Calculated properties

Calculations on ZrO$_{2}$, tetragonal, S.G. P42/nmc, 6.25% of cation sites occupied by Sn (polar-phase (111) in-plane lattice, ε$_{∥}$ = +2%, this phase in its lowest-energy epitaxial orientation, single quasirandom Zr$_{30}$Sn$_{2}$O$_{64}$ supercell) with r2SCAN+rVV10 (remark: the tetragonal cell is distorted, and is tetragonal only on average) yield an ECN(Sn) of 5.8, a mean interatomic distance from Sn to its bonded neighbors of 2.063 Å, an ECN(Zr) of 6.3, a mean interatomic distance from Zr to its bonded neighbors of 2.143 Å, an ECN(O) of 3.2 and a mean interatomic distance from O to its bonded neighbors of 2.138 Å.

With r2SCAN+rVV10, we obtain for perovskite SrHfO3 with 6 Sn for Hf in 8 formula units (one quasi-random cell, stress-free, space group P-1) (remark: not checked against measurements) an effective co-ordination number of tin of 6, a maximum displacement of tin atoms from their ideal sites of 0.00 Å, a ⟨Hf–X⟩ bond length of 2.067 Å, a minimum Hf bond distance d$_{min}$ of 2.062 Å, an effective co-ordination number of hafnium of 6 and a maximum displacement of hafnium atoms from their ideal sites of 0.00 Å.